| formula | space group | case | theory | remark | p-projected spin magnetization within the atom's PAW sphere [electrons] |
|---|---|---|---|---|---|
| α-quartz SiO2 | P3221 | vacancy of Si next to interstitial Li, charge -2, spin 1/2, about C1 symmetry, nucleus: O with 2 Si at 1.60 to 1.65 Å, 4.83 Å from the atom with the most spin | HSE06 | HSE06, which gave the structure, may spread the hole too far | 0.009 |